DFT results

Q: What does transition-state theory on optB88-vdW//r²SCAN+rVV10 give for the reaction HfCl4 → HfCl3* + Cl* at a full inhibitor layer of hexanethiol (bound by HexSH → C6H13S* + ½ H2; 6.1 per nm²) on W(110) (clean surface) (1.48 nm² slab cell, gas phase at 10 Pa) (remark: not checked against measurements; a higher saddle may lie on the way; from a constrained structure, not a true saddle; the inhibitors move aside, over an unknown barrier; the top may be a constrained point on the way into the layer; with estimated vibrations)?
A: The log10(k/s⁻¹) from the adsorbed state at 250 °C is -8.7.

Q: What does transition-state theory on optB88-vdW//r²SCAN+rVV10 give for the reaction PH3 → PH2* + H* on a-Al₂O₃ (7.2 OH/nm²) (1.11 nm² slab cell, gas phase at 10 Pa) (remark: r2SCAN+rVV10 missed its lab check on sticking probabilities; includes a surface proton's move; one patch of a glass that a learned potential made; the slab has a lower form; with estimated vibrations)?
A: The log10(k/s⁻¹) from the adsorbed state at 250 °C is -9.1.

Q: What does transition-state theory on optB88-vdW//r²SCAN+rVV10 give for the reaction MoO2Br* + H2 → MoHOBr(OH)* on methyl-functionalized amorphous SiO₂ representing SiOCH (Si-CH₃ density 2.8 nm⁻², OH density 1.4 nm⁻²) after the surface reaction O-H* + MoO₂Br₂ → O-MoO₂Br* + HBr (1.45 nm² slab cell, gas phase at 10 Pa) (remark: not checked against measurements; one patch of a glass that a learned potential made; the slab may have a lower form; with estimated vibrations)?
A: The log10(k/s⁻¹) from the adsorbed state at 250 °C is -6.2.

Q: What does transition-state theory on rev-vdW-DF2//r²SCAN+rVV10 give for the reaction Ru(tmm)(CO)3 → Ru(tmm)(CO)2* + CO (Ru(tmm)(CO)3 = tricarbonyl(trimethylenemethane)ruthenium) at a full inhibitor layer of acetic acid (bound by AcOH + OH* → C2H3O2* + H2O; 4.5 per nm²) on hydroxylated monoclinic ZrO₂(-111) with 4.5 bridging OH nm⁻² (1.33 nm² slab cell, gas phase at 10 Pa) (remark: not checked against measurements; from a constrained structure, not a true saddle; with estimated vibrations)?
A: The log10(k/s⁻¹) from the adsorbed state at 250 °C is -22.4.

Q: What does transition-state theory on rev-vdW-DF2//r²SCAN+rVV10 give for the reaction Ru(chd)(CO)3 → C9H7O3Ru* + H* (by C-H scission, with the H going to the surface's N; Ru(chd)(CO)3 = tricarbonyl(1,3-cyclohexadiene)ruthenium) on bare TiN(100) (1.16 nm² cell, gas at 10 Pa) (remark: this method missed its lab check on sticking probabilities; with estimated vibrations)?
A: The log10(k/s⁻¹) from the adsorbed state at 250 °C is 2.2.

Q: What does transition-state theory on HSE06-D3(BJ)//r²SCAN+rVV10 give for the reaction O-H* + HfCl4 → O-HfCl3* + HCl at a full inhibitor layer of ethanol (bound by EtOH + OH* → C2H5O* + H2O; 5.9 per nm²), less one molecule per cell, on a-HfO₂ (6.7 OH/nm²) (1.19 nm² slab cell, gas phase at 10 Pa) (remark: not checked against measurements; one patch of a glass that a learned potential made; with estimated vibrations)?
A: The log10(k/s⁻¹) from the adsorbed state at 250 °C is 2.1.

Q: What does transition-state theory on optB88-vdW//r²SCAN+rVV10 give for the reaction [C6H6N]* + HfCl4 → Cl* + [C6H6N]HfCl3 at a full inhibitor layer of aniline (bound by aniline + OH* → C6H6N* + H2O; 4.2 per nm²), less one molecule per cell, on native copper oxide modeled as Cu₂O(100) with 5.6 bridging OH nm⁻² (1.43 nm² slab cell, gas phase at 10 Pa) (remark: not checked against measurements; a surface atom is drawn up, over an unknown barrier; from a constrained structure, not a true saddle; the products lie above the transition state; with estimated vibrations)?
A: The log10(k/s⁻¹) from the adsorbed state at 250 °C is 2.6.

Q: What does transition-state theory on optB88-vdW//r²SCAN+rVV10 give for the reaction HfCl4 → HfCl3* + Cl* at a full inhibitor layer of butanethiol (bound by BuSH → C4H9S* + ½ H2; 5.9 per nm²) on Mo(110) (clean surface) (1.54 nm² slab cell, gas phase at 10 Pa) (remark: not checked against measurements; from a constrained structure, not a true saddle; the inhibitors move aside, over an unknown barrier; the top may be a constrained point on the way into the layer; with estimated vibrations)?
A: The log10(k/s⁻¹) from the adsorbed state at 250 °C is -20.4.

Task: estimate the transition-state theory on HSE06-D3(BJ)//r²SCAN+rVV10 result for the reaction MoCl5 → MoCl4* + Cl* at a full inhibitor layer of 3-hexyne (bound by hexyne + H* → C6H11*; 2.7 per nm²), less one molecule per cell, on amorphous TiO2 with 4.1 OH per nm² (1.46 nm² cell, gas at 10 Pa) (remark: not checked against measurements; an unconfirmed saddle; one patch of a glass that a learned potential made; with estimated vibrations).
Answer: log10(k/s⁻¹) from the adsorbed state at 400 °C 10.0

Task: estimate the transition-state theory on rev-vdW-DF2//r²SCAN+rVV10 result for the reaction Ru(dmbd)(CO)2* + H2 → Ru(dmbd)(CO)(H2)* + CO (with the co-reactant's H-H bond parted) on amorphous Si3N4 with 4.3 NH2 and 4.3 NH per nm², carrying the product of Ru(dmbd)(CO)3 → Ru(dmbd)(CO)2* + CO (1.16 nm² slab cell, gas phase at 10 Pa) (remark: not checked against measurements; its edge-sharing tetrahedra may be unusually reactive; one patch of a glass that a learned potential made; the ligand could probably leave far faster unaided; the slab has a lower form; with estimated vibrations).
Answer: log10(k/s⁻¹) from the adsorbed state at 250 °C -9.4

Task: estimate the transition-state theory on HSE06-D3(BJ)//r²SCAN+rVV10 result for the reaction Si-H* + SiMe3(NMe2) → Si-NMe2* + SiHMe3 (SiMe3(NMe2) = (dimethylamino)trimethylsilane) on NH₂- and H-passivated Si(100)-(2×1) with one of each on every dimer and the NH₂ groups lined up on a single side of the row (1.18 nm² slab cell, gas phase at 10 Pa) (remark: r2SCAN+rVV10 missed its lab check on sticking probabilities; a higher saddle may lie on the way; an unconfirmed saddle; from a constrained structure, not a true saddle; with estimated vibrations).
Answer: log10(k/s⁻¹) from the adsorbed state at 250 °C -4.5

Q: What does transition-state theory on optB88-vdW//r²SCAN+rVV10 give for the reaction Ru(chd)(CO)3 → Ru(chd)(CO)2* + CO* (Ru(chd)(CO)3 = tricarbonyl(1,3-cyclohexadiene)ruthenium) at a full inhibitor layer of acetic acid (bound by AcOH → C2H3O2* + ½ H2; 7.6 per nm²) on bare Ru(0001) (1.57 nm² cell, gas at 10 Pa) (remark: not checked against measurements; a surface atom is drawn up, over an unknown barrier; from a constrained structure, not a true saddle; the inhibitors move aside, over an unknown barrier; the top may be a constrained point on the way into the layer; with estimated vibrations)?
A: The log10(k/s⁻¹) from the adsorbed state at 250 °C is -26.1.

Task: estimate the transition-state theory on rev-vdW-DF2//r²SCAN+rVV10 result for the reaction H2 → H* + H* on amorphous WO3 with 4.1 OH per nm² (a model of tungsten's native oxide) (1.46 nm² cell, gas at 10 Pa) (remark: r2SCAN+rVV10 missed its lab check on barriers; one patch of a glass that a learned potential made; with estimated vibrations).
Answer: log10(k/s⁻¹) from the adsorbed state at 250 °C -4.2

Q: What does transition-state theory on rev-vdW-DF2//r²SCAN+rVV10 give for the reaction HfCp(NMe2)3 → Hf(C5H5)(NMe2)2* + NMe2* (HfCp(NMe2)3 = (cyclopentadienyl)tris(dimethylamido)hafnium) at a full inhibitor layer of methanesulfonic acid (bound by MeSO3H → CH3SO3* + ½ H2; 5.4 per nm²) on Cu(111) (clean surface) (1.48 nm² slab cell, gas phase at 10 Pa) (remark: not checked against measurements; a lower path may exist; a surface atom is drawn up, over an unknown barrier; an inhibitor lifts off the surface, over an unknown barrier; an unconfirmed saddle; includes a rearrangement of the surface; the inhibitors move aside, over an unknown barrier; the reference layer relaxed to a lower form; with estimated vibrations)?
A: The log10(k/s⁻¹) from the adsorbed state at 250 °C is -4.7.